DFT results

Q: What does PBE+D3(BJ) give for In3NAs2 (I-4m2)?
A: The V/N is 24.1 Å³ per atom.

Task: estimate the r2SCAN meta-GGA result for Zr₂CSn MAX phase (+1.5% biaxial strain in the (0001) plane, other dimensions held).
Answer: avg. NN distance r_NN 2.533 Å, shortest center-to-vertex distance in the C coordination polyhedron 2.335 Å and longest center-to-vertex distance in the C coordination polyhedron 2.335 Å